{"formula": "triclinic C16H12Cd3N2O16", "sg": "P-1, #2", "xc": "r²SCAN+rVV10", "energy of formation [eV/atom]": -0.79}
{"formula": "Ta2Rh2GaSb", "sg": "I-42d", "xc": "r2SCAN", "gap slope with pressure [meV/GPa]": 0.0, "calculated gap slope with log volume [eV]": 0.00, "calculated least direct gap slope with log volume [eV]": 0.00, "hydrostatic bulk modulus [GPa]": 185}
{"formula": "triclinic C15H8FNO2", "sg": "P-1, #2", "xc": "r²SCAN+rVV10", "mean Bader basin volume (C) [Å³]": 9.8, "mean Bader basin volume (H) [Å³]": 6.1, "mean Bader basin volume (O) [Å³]": 15.2, "mean Bader basin volume (N) [Å³]": 12.9, "mean Bader basin volume (F) [Å³]": 16.8}
{"formula": "cubic YRbFr2F6", "sg": "Fm-3m, #225", "xc": "r2SCAN", "mean electron mass [m_e]": 0.43}
{"formula": "triclinic C8H10MnN12", "sg": "P-1, #2", "xc": "r²SCAN+rVV10", "Curie Weiss temperature [K]": 33}
{"formula": "Tb6IrBr10", "sg": "P-1", "xc": "r²SCAN+rVV10", "volume [Å³/atom]": 31.0}
{"formula": "La2MgCu4Al3", "sg": "P-4m2", "xc": "r2SCAN", "resistivity times mean free path along worst axis [×10⁻¹⁶ Ω m²]": 22.6}
{"formula": "monoclinic Co2BiBP2O10", "sg": "P2_1/m, #11", "xc": "r²SCAN+U", "electron density of states mass [m_e]": 39, "effective density of conduction states at 300 K [per cm³]": 6.2e+21, "distance to the next conduction band of its spin [eV]": 0.00, "hole mass [m_e]": 10, "hole density of states mass [m_e]": 9.4, "effective density of valence states at 300 K [per cm³]": 7.3e+20}
{"formula": "zircon-type CrNdO4", "xc": "r²SCAN+U", "mean Bader basin volume (Nd) [Å³]": 15.8, "mean Bader basin volume (Cr) [Å³]": 7.7, "mean Bader basin volume (O) [Å³]": 15.6}
{"formula": "orthorhombic YCo2CmO6", "sg": "Pmc2_1, #26", "xc": "r²SCAN+U", "volume [Å³/atom]": 10.6}
{"formula": "orthorhombic AuYTe2", "sg": "Amm2, #38", "xc": "r²SCAN+rVV10", "interband ε2 (0.5 eV)": 0.77, "interband ε2 (0.75 eV)": 5.9, "interband ε2 (1 eV)": 4.3, "interband ε2 (1.25 eV)": 4.8, "interband ε2 (1.5 eV)": 8.7, "interband ε2 (2 eV)": 10}
{"formula": "triclinic V3TiO8", "sg": "P1, #1", "xc": "HSE06", "calculated band gap [eV]": 1.88}